Simulation summary

At the harmonic transition-state theory on RPBE//rev-vdW-DF2 level, NH₃* → NH₂* + H* on Mo(110) already carrying 3.6 × 10¹⁴ Br adatoms/cm² (1.12 nm² surface supercell) (remark: any barrier to entering the layer is left out) shows a log10 of the reactive uptake coefficient at 300 °C, excluding site blocking by the layer of -5.3.